{"compound": "Rb2TaNbO6", "space_group": "Pmm2", "system": "pressurized to 20 GPa", "method": "r²SCAN", "me* [mₑ]": 0.40}
{"compound": "ferroelectric lithium tantalate", "space_group": "R3c", "system": "(0001) biaxial strain, ε = +2.4%", "method": "PBE", "remark": "doubtful", "me* [mₑ]": 1.01}
{"compound": "Ga3Al5N8", "space_group": "Cm", "system": "-0.5% biaxial strain in the (001) plane", "method": "PBE", "me* [mₑ]": 0.30}
{"compound": "SnSi5C6", "space_group": "Pm", "system": "(001) biaxial strain, ε = -0.75%", "method": "GFN1-xTB (tight binding)", "me* [mₑ]": 0.42}
{"compound": "Cd2HgS3", "space_group": "P3m1", "method": "PBE", "me* [mₑ]": 0.05}
{"compound": "Sc3In2AlN6", "space_group": "C2/m", "system": "(001) biaxial strain, ε = -1.5%", "method": "PBE", "me* [mₑ]": 0.57}
{"compound": "SnCSi2O8", "space_group": "Immm", "method": "PBE+U", "me* [mₑ]": 0.38}
{"compound": "α-Al2O3", "space_group": "R-3c", "system": "-1.2% biaxial strain in the (0001) plane", "method": "optB88-vdW", "me* [mₑ]": 0.38}
{"compound": "ordered MoSe0.25Te1.75", "space_group": "P3m1", "system": "uniaxial strain ε = -0.5% along [1-100]", "method": "rev-vdW-DF2", "remark": "doubtful: the k-points may have missed a band edge, or a crossing of bands", "me* [mₑ]": 0.85}
{"compound": "Hf3SiGe2O12", "space_group": "P2", "method": "PBE", "me* [mₑ]": 0.64}
{"compound": "Mg3SSe2", "space_group": "P3m1", "method": "LDA", "remark": "doubtful: the cell isn't fully relaxed", "me* [mₑ]": 0.19}
{"compound": "novgorodovaite (CaCH2O3Cl)", "system": "(001) plane strained biaxially by -1.5%, remaining dimensions unchanged", "method": "PBEsol", "remark": "doubtful", "me* [mₑ]": 3.02}